Simulation summary

At the HSE level, Al on Mg's site in MgZnSn2As4 (I-4) shows a charge-state transition level (+1/0) referenced to the VBM of 0.97 eV and a charge-state transition level (+1/0) under the CBM of 0.00 eV.
At the r2SCAN+rVV10 with HSE06 band edges level, H in an interstitial position in orpiment (As$_{2}$S$_{3}$) (P2$_{1}$/c) shows a charge-state transition level (+1/-1) referenced to the VBM of 1.69 eV and a charge-state transition level (+1/-1) under the CBM of 1.03 eV.
According to DD-RSH-CAM, a Zr atom occupying a La lattice site in LaCuOSe (P4/nmm) has a charge-state transition level (+1/0) referenced to the VBM of 2.21 eV and a charge-state transition level (+1/0) under the CBM of 1.08 eV.
According to r2SCAN with HSE06 band edges, a Cr atom occupying a Nb lattice site in ζ-Nb$_{2}$O$_{5}$ has a charge-state transition level (+1/0) referenced to the VBM of 1.81 eV, a charge-state transition level (+1/0) under the CBM of 2.26 eV, a charge-state transition level (0/-1) referenced to the VBM of 2.25 eV, a charge-state transition level (0/-1) under the CBM of 1.82 eV, a charge-state transition level (-1/-2) referenced to the VBM of 2.28 eV and a charge-state transition level (-1/-2) under the CBM of 1.79 eV.
According to HSE, antisite Nb on the In sublattice in double perovskite Sr$_{2}$InNbO$_{6}$ (P2$_{1}$/c) has a charge-state transition level (+2/+1) referenced to the VBM of 3.92 eV, a charge-state transition level (+2/+1) under the CBM of 1.36 eV, a charge-state transition level (+1/0) referenced to the VBM of 4.29 eV, a charge-state transition level (+1/0) under the CBM of 0.99 eV, a charge-state transition level (0/-1) referenced to the VBM of 4.41 eV and a charge-state transition level (0/-1) under the CBM of 0.87 eV.
At the DD-RSH-CAM level, H in an interstitial position in GaPSeS$_{3}$ (P1) shows a charge-state transition level (+1/-1) referenced to the VBM of 2.21 eV and a charge-state transition level (+1/-1) under the CBM of 1.46 eV.
At the HSE level, antisite N on the Al sublattice in ordered In$_{0.125}$Al$_{0.875}$N (Cm) (site 4b at 0.34 0.25 0.18) (remark: further charges may be stable) shows a charge-state transition level (+2/+1) referenced to the VBM of 0.96 eV, a charge-state transition level (+2/+1) under the CBM of 3.59 eV, a charge-state transition level (+1/0) referenced to the VBM of 1.83 eV, a charge-state transition level (+1/0) under the CBM of 2.72 eV, a charge-state transition level (0/-1) referenced to the VBM of 2.45 eV and a charge-state transition level (0/-1) under the CBM of 2.10 eV.
According to r²SCAN, a Sc atom occupying a Mg lattice site adjacent to H in an interstitial position in MgO has a charge-state transition level (+2/0) referenced to the VBM of 3.15 eV.
At the r2SCAN with HSE06 band edges level, a vacancy on the O sublattice in trirutile MgTa$_{2}$O$_{6}$ (site 8j at 0.3 0.3 0.32) (remark: further charges may be stable) shows a charge-state transition level (+2/+1) referenced to the VBM of 3.60 eV and a charge-state transition level (+2/+1) under the CBM of 0.81 eV.
According to HSE, antisite Ti on the Zr sublattice in ordered Zr$_{0.75}$Ti$_{0.25}$O$_{2}$ (I-42m) (site 4d at 0 0.5 0.25) has a charge-state transition level (+3/+2) referenced to the VBM of 0.82 eV, a charge-state transition level (+3/+2) under the CBM of 4.31 eV, a charge-state transition level (+2/0) referenced to the VBM of 1.03 eV, a charge-state transition level (+2/0) under the CBM of 4.10 eV, a charge-state transition level (0/-1) referenced to the VBM of 3.98 eV and a charge-state transition level (0/-1) under the CBM of 1.15 eV.
According to HSE, antisite Ti on the Zn sublattice in LN-type ZnTiO$_{3}$ has a charge-state transition level (+2/+1) referenced to the VBM of 3.51 eV and a charge-state transition level (+2/+1) under the CBM of 1.06 eV.
According to HSE, a K atom occupying a Ba lattice site in BaYCuTe$_{2}$Se (Cmcm) has a charge-state transition level (0/-1) referenced to the VBM of 0.03 eV and a charge-state transition level (0/-1) under the CBM of 1.24 eV.
According to HSE, Ag on In's site in Ag2InAlO4 (P-3m1) has a charge-state transition level (+1/0) referenced to the VBM of 0.17 eV, a charge-state transition level (+1/0) under the CBM of 1.88 eV, a charge-state transition level (0/-1) referenced to the VBM of 1.29 eV and a charge-state transition level (0/-1) under the CBM of 0.76 eV.
At the r2SCAN with HSE06 band edges level, H in an interstitial position in Mg$_{2}$ZnSeS$_{2}$ (Cmc2$_{1}$) shows a charge-state transition level (+1/-1) referenced to the VBM of 2.19 eV and a charge-state transition level (+1/-1) under the CBM of 1.62 eV.
At the r2SCAN with HSE06 band edges level, antisite Mg on the Al sublattice in MgAl$_{2}$SiN$_{4}$ (I-42m) (remark: further charges may be stable) shows a charge-state transition level (0/-1) referenced to the VBM of 1.14 eV and a charge-state transition level (0/-1) under the CBM of 3.34 eV.
At the HSE level, a vacancy on the P sublattice in Zn$_{2}$Si$_{2}$As$_{3}$P (C2) shows a charge-state transition level (+1/0) referenced to the VBM of 0.74 eV, a charge-state transition level (+1/0) under the CBM of 1.05 eV, a charge-state transition level (0/-1) referenced to the VBM of 0.75 eV, a charge-state transition level (0/-1) under the CBM of 1.04 eV, a charge-state transition level (-1/-2) referenced to the VBM of 1.65 eV and a charge-state transition level (-1/-2) under the CBM of 0.14 eV.